r2SCAN+U shifted to the HSE06 gap predicts that La3UO7 (Cmcm) has an a-axis refractive index at 589 nm of 2.08, an index of refraction along b at a wavelength of 589 nm of 2.07 and an index of refraction for c-polarized light (589 nm) of 2.03. DFT-r2SCAN predicts that the 193Ir Mössbauer spectrum of Fe2IrB (Cmcm) has an isomeric shift of iridium referred to Ir metal of -0.01 mm/s. r2SCAN+U predicts that manganese palladium oxide (MnPdO4) (P21/c, monoclinic) has a bulk-to-shear modulus ratio of 1.88, a longitudinal sound velocity v_L of 7.68 km/s, a transverse acoustic velocity of 4.28 km/s, an average sound speed v_avg of 4.77 km/s, a Debye temperature T_D of 662 K and a minimum lattice thermal conductivity κ_min of 2.0 W/(m K). DFT-r2SCAN predicts that La6SnGe (P4/mmm) has a Re(ε) at 633 nm of -6.1 and an imaginary part of the dielectric constant at a wavelength of 633 nm of 23.